Simulation summary

According to r²SCAN, ZrTi2Fe2Rh3Sn3 in No. 44 has a max. atomic moment of 2.44 μ_B, a Js of 0.00 T, a Fermi-level spin polarization magnitude of 0.00 % and an energy change from FM to the most stable non-FM ordering of -140 meV per magnetic atom. At the r²SCAN level, Eu3Cu2Se4 in No. 166 (remark: the magnetic order is undecided) shows a max. atomic moment of 6.84 μ_B, a Js of 1.13 T, a Fermi-level spin polarization magnitude of 100 % and an energy change from FM to the most stable non-FM ordering of 1 meV per magnetic atom. At the PBEsol level, UOs3B in Pm-3m shows a max. atomic moment of 0.73 μ_B, a Js of 0.10 T, a Fermi-level spin polarization magnitude of 72 % and an energy change from FM to the most stable non-FM ordering of 9 meV per magnetic atom. At the r²SCAN+U level, Ni2V2O7 in No. 15 shows a max. atomic moment of 1.67 μ_B, a Js of 0.00 T and an energy change from FM to the most stable non-FM ordering of -4 meV per magnetic atom. At the r²SCAN+rVV10 level, NiMnS2 in P-1 shows a max. atomic moment of 3.78 μ_B, a Js of 0.00 T and an energy change from FM to the most stable non-FM ordering of -17 meV per magnetic atom. According to r²SCAN+rVV10, PbZr3O2 in Pc has a max. atomic moment of 0.13 μ_B, a Js of 0.02 T, a Fermi-level spin polarization magnitude of 11 % and an energy change from FM to the most stable non-FM ordering of 6 meV per magnetic atom. At the HSE06 level, NiTcO3 in R-3 shows a max. atomic moment of 1.67 μ_B, a Js of 0.00 T and an energy change from FM to the most stable non-FM ordering of -141 meV per magnetic atom. At the r²SCAN level, Mn2NF in No. 33 shows a max. atomic moment of 3.60 μ_B, a Js of 0.00 T and an energy change from FM to the most stable non-FM ordering of -366 meV per magnetic atom. According to r²SCAN, FeNiSi in No. 194 has a max. atomic moment of 2.54 μ_B, a Js of 0.00 T, a Fermi-level spin polarization magnitude of 0.00 % and an energy change from FM to the most stable non-FM ordering of -40.8 meV per magnetic atom. According to r²SCANh, Ba2Sm2ZnNiMnFeO10 in P-4m2 (remark: 4f moments left out) has a max. atomic moment of 3.77 μ_B, a Js of 0.00 T and an energy change from FM to the most stable non-FM ordering of -102 meV per magnetic atom. According to r²SCAN+rVV10, NiVTeS3 in No. 156 (remark: the magnetic order is undecided) has a max. atomic moment of 1.25 μ_B, a Js of 0.00 T, a Fermi-level spin polarization magnitude of 0.00 % and an energy change from FM to the most stable non-FM ordering of -1 meV per magnetic atom. According to r²SCAN+rVV10, Zn3Fe2Al4Te12 in I-42m has a max. atomic moment of 3.41 μ_B, a Js of 0.00 T and an energy change from FM to the most stable non-FM ordering of -407 meV per magnetic atom.